Computed values

1. NaBaPO4 in P3m1, No. 156: HSE06 calculated E_g 6.49 eV
2. Li3AlGeO5 in C2/c, No. 15: HSE06 calculated E_g 5.50 eV
3. VSbO4 in C2/c, No. 15: HSE06 calculated E_g 3.20 eV
4. LiPtCu in P3m1: PBE calculated E_g 0.00 eV
5. La4Th in I4/m, No. 87: r²SCAN+rVV10 calculated E_g 0.00 eV
6. CdCl in C2/m, No. 12: evGW0 calculated E_g 3.43 eV
7. LuHBr2 in R3m: HSE06 calculated E_g 4.64 eV
8. Heusler ScPt2Al: r2SCAN calculated E_g 0.00 eV